Simulation summary

r2SCAN+rVV10 predicts that RhCo2Ni3Al6 (Amm2) has a density of states N(E) averaged over approximately E_F ± 0.4 eV of 0.474 states/eV per atom.

hybrid DFT (HSE06) gives the (001) surface plane of MgPd2 (Pnma) (thickness t = 4.1 Å) (remark: doubtful: it includes the strain energy of another functional's geometry) a surface formation energy of 1.41 J m⁻².

HISS gives a (010)-oriented slab of sodium gallate (around 7 angstroms thick, outermost sodium swapped out for potassium) a valence band maximum below the vacuum level of 6.57 eV.

rVV10 predicts that a 2D sheet of W2SnS5Te (Cm) (2 layers thick) has an energy of cleavage of 0.45 J m⁻².

r2SCAN+SOC predicts that CaAuCuGe2 (I-4m2) (remark: doubtful: it includes the strain energy of another functional's geometry) has a formation enthalpy of -0.44 eV/atom.

hybrid DFT (HSE06) gives Ga4AsSb3 (I-42m) a calculated largest spacing between adjacent energy levels near the Fermi level of 0.757 eV and a calculated electronic gap between occupied and empty levels of 0.757 eV. When GaAs0.25Sb0.75 (alloy, F-43m) is measured, the band gap is 0.68 eV (polycrystal, 300 K, optical).

DFT (r2SCAN) predicts that MgZn3Cd6S2Te8 (P1) has an electron band mass of 0.12 m_e.

TM gives VCr8 (I4/mmm) a density of states N(E) averaged over approximately E_F ± 0.2 eV of 0.575 states/eV per atom.

EV93 gives the (010) surface plane of MgSc3Zn (Cmcm) (thickness t = 9.5 Å) a density of states N(E) averaged over approximately E_F ± 0.2 eV of 1.217 states/eV per atom.

hybrid DFT (HSE06) predicts that the (110) surface plane of Sc2IrAg (Fm-3m) (thickness t = 6.9 Å) has a calculated band gap of 0.00 eV.

DFT (LDA) predicts that L10 TaIr has a formation enthalpy of -0.62 eV/atom.

hybrid DFT (HSE06) gives TaWMo3N5 (P3m1) a density of states N(E) averaged over approximately E_F ± 0.4 eV of 0.396 states/eV per atom.

DFT (r2SCAN) gives the (11-20) surface plane of lithium peroxide (P-6m2) (thickness t = 4.7 Å) an EA of 2.32 eV.

r2SCAN+SOC predicts that the (101) surface plane of ZrRh5Al4 (P4/mmm) (thickness t = 8.7 Å) has a surface formation energy of 2.55 J m⁻².

r2SCAN+D3(BJ)-ATM predicts that the (001) surface plane of V2Al3 (P4_132) (thickness t = 10.0 Å) has a surface formation energy of 2.02 J m⁻².

DFT (r2SCAN) predicts that the neutral O_i defect in NiTeO4 (P-1) (36-atom simulation cell) has a maximum atomic displacement in the host lattice of 0.824 angstrom.

DFT (r2SCAN) predicts that TaV5Si2 (P-4m2) has a shear sound speed (polycrystalline) of 2.931 km s⁻¹ and a Θ_D (elastic) of 412.6 K.

DFT (LDA) predicts that the Bi_Te defect (site 4 of 7) in Cd2Hg4ZnTe7 (Cm) (1 of 21 replaced) has a calculated electronic gap between occupied and empty levels of 0.000 eV.

DFT (r2SCAN) gives Ba6Ga5N (R-3c) a length of lattice vector a of 7.901 angstrom and a length of lattice vector c of 41.95 angstrom. In the lab, Ba6Ga5N (R-3c) shows a = 7.905, c = 41.965 Å (trigonal).

hybrid DFT (HSE06) predicts that the (100) surface plane of GdPt2Ge2 (P4/nmm) (thickness t = 6.4 Å) (remark: doubtful: it includes the strain energy of another functional's geometry) has a surface formation energy of 1.22 J m⁻².

r2SCAN+rVV10 gives Cr4AlB6 (Cmmm) a density of states N(E) averaged over approximately E_F ± 0.4 eV of 0.435 states/eV per atom.

hybrid DFT (HSE06) predicts that MgYPdAg (F-43m) has a density of states N(E) averaged over approximately E_F ± 0.2 eV of 0.571 states/eV per atom and a ⟨v_F⟩ of 6.846 10⁵ m/s.

DFT (r2SCAN) gives the (100) surface plane of MgLaAgSi2 (I-4m2) (thickness t = 8.5 Å) a calculated band gap of 0.00 eV.

DFT (PBEsol) predicts that the (11-20) surface plane of TiTa2NbMo4 (R-3m) (thickness t = 6.8 Å) has a surface formation energy of 2.86 J m⁻².